r²SCAN+U gives (NH4)2NaCrF6 [Fm-3m] a band gap pressure coefficient of 19.6 meV/GPa, a theoretical hydrostatic deformation potential of the gap (dE_g/dlnV) of -0.87 eV, a theoretical rate of change of the minimum vertical gap with the natural logarithm of volume of -0.87 eV, a relative change in magnetic moment per unit volumetric strain, (dM/M)/(dV/V) of 0.02 and a bulk modulus of 44.7 GPa.
r²SCAN predicts that Ni2RuIrAl4 [R-3m] has a N(EF) of 0.48 per eV per atom.
r²SCAN gives HoCuIn [P-62m] (remark: metallic, and in good metals electrons carry most of the heat) a ratio of bulk modulus to shear modulus of 1.91, a longitudinal speed of sound of 3.97 km/s, a speed of sound (transverse waves) of 2.21 km/s, an average acoustic velocity of 2.46 km/s, a Debye temperature θD of 267 K and an amorphous limit of the lattice thermal conductivity of 0.62 W/(m·K).
r²SCAN+rVV10 predicts that CsCd5Cl11 [C2/m] has a [101]-direction electron mass of 0.41 m_0, a b-axis electron effective mass of 0.45 m_0 and an electron effective mass along an axis tilted 18 degrees from [10−1] of 0.49 m_0.